First-principles data

PBEsol predicts that InGa₂P₃ (indium gallium phosphide) [P3m1, No. 156] (+0.5% biaxial strain in the (0001) plane) has an out-of-plane strain ε_⊥ for the (0001) orientation of -0.252 %.
r²SCAN gives Au₅Pd₃Sn₈ intermetallic [P3̄m1, No. 164] (-1.5% biaxial strain in the (0001) plane) an out-of-plane strain ε_⊥ for the (0001) orientation of 1.611 %.
PBE gives SrMg2N2 [P-3m1] (-2.4% biaxial strain in the (0001) plane) an out-of-plane strain ε_⊥ for the (0001) orientation of 1.354 %.
PBEsol predicts that ordered AlP₀.₅As₀.₅ [R3m, No. 160] (+3% biaxial strain in the (0001) plane) has an out-of-plane strain ε_⊥ for the (0001) orientation of -1.557 %.